DFT results

## Sr8PbY3Cu8Nb4O32 (Immm)
r2SCAN results
bulk modulus B$_0$: 141 GPa

## AlCu$_2$InS$_2$Se$_2$ (No. 1)
r2SCAN results
bulk modulus B$_0$: 73 GPa

## YHf3O (Pm-3m)
r2SCAN results
bulk modulus B$_0$: 113 GPa

## GePbS$_2$ (No. 31)
r²SCAN+rVV10 results
bulk modulus B$_0$: 36 GPa

## As$_2$C$_3$Zr$_5$ (No. 166)
r2SCAN results
bulk modulus B$_0$: 180 GPa

## Ti2InC (P63/mmc)
r2SCAN results
bulk modulus B$_0$: 138 GPa
experiment: bulk modulus = 148 GPa (MAX phase)

## Ag$_2$Se$_2$SnTe$_2$Zn (No. 5)
r²SCAN+rVV10 results
bulk modulus B$_0$: 50 GPa

## Ni3CdN (Pm-3m)
r2SCAN results
bulk modulus B$_0$: 203 GPa